DFT results

Calculations on orthorhombic Zn3Al in Pmmm with r2SCAN meta-GGA yield a mean Bader charge on zinc atoms of -0.20 e and a mean Bader charge on aluminum atoms of 0.59 e.
Calculations on monoclinic Ba6Pt3Sb in P21/m with r2SCAN meta-GGA yield a mean Bader charge on barium atoms of 1.15 e, a mean Bader charge on platinum atoms of -1.70 e and a mean Bader charge on antimony atoms of -1.80 e.
With r2SCAN meta-GGA, we obtain for orthorhombic V6CrGa in Amm2 a mean Bader charge on vanadium atoms of 0.26 e, a mean Bader charge on chromium atoms of -0.48 e and a mean Bader charge on gallium atoms of -1.05 e.
Calculations on monoclinic Sr3InO in C2/c with r²SCAN+rVV10 yield a mean Bader charge on strontium atoms of 1.29 e, a mean Bader charge on indium atoms of -2.30 e and a mean Bader charge on oxygen atoms of -1.55 e.
With r2SCAN meta-GGA, we obtain for cubic Ba3Mg4Zn4 in I-43m a mean Bader charge on barium atoms of 1.11 e, a mean Bader charge on magnesium atoms of 1.18 e and a mean Bader charge on zinc atoms of -2.01 e.
Calculations on orthorhombic BaCuF5 in Imma with r2SCAN meta-GGA yield a mean Bader charge on barium atoms of 1.77 e, a mean Bader charge on copper atoms of 1.77 e and a mean Bader charge on fluorine atoms of -0.71 e.
Calculations on cubic BaScB12 in Fm-3m with r2SCAN meta-GGA yield a mean Bader charge on barium atoms of 1.38 e, a mean Bader charge on scandium atoms of 1.79 e and a mean Bader charge on boron atoms of -0.26 e.
Calculations on tetragonal CrNi6Al in P4/mmm with r2SCAN meta-GGA yield a mean Bader charge on chromium atoms of 0.87 e, a mean Bader charge on nickel atoms of -0.48 e and a mean Bader charge on aluminum atoms of 2.03 e.
With r2SCAN meta-GGA, we obtain for monoclinic CsNpO4 in P21/c a mean Bader charge on cesium atoms of 0.91 e, a mean Bader charge on neptunium atoms of 2.96 e and a mean Bader charge on oxygen atoms of -0.97 e.
With r²SCAN+rVV10, we obtain for Cs2TlAcBr6 in P21/c a mean Bader charge on cesium atoms of 0.86 e, a mean Bader charge on thallium atoms of 0.69 e, a mean Bader charge on actinium atoms of 2.15 e and a mean Bader charge on bromine atoms of -0.76 e.
With r2SCAN meta-GGA, we obtain for monoclinic Sc2CrSi2 in C2/m a mean Bader charge on scandium atoms of 1.49 e, a mean Bader charge on chromium atoms of 0.19 e and a mean Bader charge on silicon atoms of -1.59 e.
Calculations on C13H14N3O4P in C2 with r²SCAN+rVV10 yield a mean Bader charge on carbon atoms of 0.17 e, a mean Bader charge on hydrogen atoms of 0.28 e, a mean Bader charge on phosphorus atoms of 3.87 e, a mean Bader charge on oxygen atoms of -1.51 e and a mean Bader charge on nitrogen atoms of -1.32 e.
With r2SCAN meta-GGA, we obtain for orthorhombic Sr2Pd6BiP in Pmmn a mean Bader charge on strontium atoms of 1.44 e, a mean Bader charge on palladium atoms of -0.44 e, a mean Bader charge on bismuth atoms of -0.12 e and a mean Bader charge on phosphorus atoms of -0.11 e.
With r²SCAN+rVV10, we obtain for C17H13BrClNO in P-1 a mean Bader charge on carbon atoms of 0.04 e, a mean Bader charge on hydrogen atoms of 0.16 e, a mean Bader charge on oxygen atoms of -1.23 e, a mean Bader charge on nitrogen atoms of -1.13 e, a mean Bader charge on bromine atoms of -0.12 e and a mean Bader charge on chlorine atoms of -0.26 e.
With r2SCAN meta-GGA, we obtain for tetragonal YMg2ZrAu4 in P4/mmm a mean Bader charge on yttrium atoms of 1.77 e, a mean Bader charge on magnesium atoms of 1.58 e, a mean Bader charge on zirconium atoms of 1.75 e and a mean Bader charge on gold atoms of -1.67 e.
With r²SCAN+rVV10, we obtain for tetragonal SrFeGe in P4/nmm a mean Bader charge on strontium atoms of 1.28 e, a mean Bader charge on iron atoms of 0.16 e and a mean Bader charge on germanium atoms of -1.44 e.